| Formula | Symmetry | Functional | Net moment [μB per atom] |
|---|---|---|---|
| Ni6TiO8 | Fm-3m | r2SCAN+U+rVV10 | 0.00 |
| Ta3O5F4 | C2/m | DFT (r2SCAN) | 0.00 |
| WMo3Se2S6 | P-6m2 | HSE06+D3 | 0.00 |
| Cu9Cd3GeSb3S13 | R3 | hybrid DFT (HSE06) | 0.00 |